| Formula | Symmetry | System | Method | Remark | Result |
|---|---|---|---|---|---|
| RhFe4Zr5(110) surface | P4/mmm | 8.9 Å thick | HSE03 | - | total magnetic moment per atom 0.6 μ_B/atom |
| L12 Cu3Pt | - | Sc_{Cu} center, 1 out of 24 | r2SCAN | - | unit-cell parameter a 3.706 Å; mean dopant–neighbour distance over the 12 closest atoms 2.681 Å; ΔV/V (per-atom volumes) 1.890 % |
| Ge3Si7C2 | P3m1 | O_{i}^0 center, 36 atoms per supercell | LDA | doubtful: the cells may differ in a second way, such as a distortion that only some of them made, so their differences needn't come from the stated change | DOS within ~0.4 eV of EF 0.114 states/eV per atom |
| InGa4Fe | I4/mcm | - | PBEsol | - | DOS within ~0.4 eV of EF 0.596 states/eV per atom; spin polarization around the Fermi energy -31.42 %; largest on-site spin moment 1.080 Bohr magnetons |
| ZnMgSe2 | I-42d | Sb_{Mg} center, 1 out of 8 | r2SCAN | doubtful: the moment doesn't fit the electron count, so bands are partly filled on this k-mesh | total spin moment per cell 0.705 Bohr magnetons; largest on-site spin moment 0.214 Bohr magnetons |
| FeSrO2Cl(110) surface | C2/m | 10.8 Å thick | r²SCAN+rVV10 | not the ground state | largest on-site spin moment 3.915 Bohr magnetons |
| In3BiSe6 | P2_1/m | Sn_{In} center (site 2 of 3), 1 out of 12 | r²SCAN+rVV10 | - | calculated largest energy gap near the Fermi level 0.594 eV; calculated energy of the lowest unoccupied state relative to the highest occupied state 0.000 eV |
| monoclinic GaTe | C2/m | Ni substituting for Ga (site 1 of 3), 1 in 18 | r²SCAN+D3(BJ) | - | unit-cell parameter a 17.65 Å; unit-cell edge length b 4.075 Å; unit cell dimension c 10.63 Å; mean dopant–neighbour distance over the 4 closest atoms 2.518 Å; ΔV/V (per-atom volumes) -1.461 % |
| GaAl3In2P4As2 | C2 | - | HSE06 | - | shear sound speed (polycrystalline) 3.297 km s⁻¹; Debye temperature from elastic wave velocities 384.4 K |
| MnMg13(010) surface | C2/m | 8.7 Å thick | PBEsol | not the ground state | work function 3.5 eV |
| Al3Sc5 | C2/m | Ge_{Al} center (next to 12 Sc), 1 out of 12 | r²SCAN+SOC | doubtful: it includes the strain energy of another functional's geometry | ΔE_sub -0.7 eV |
| AlCsTe2(100) surface | C2/c | 11.1 Å thick | PET-MAD-S 1.6 (machine-learned potential) | - | surface energy γ 0.2 J m⁻² |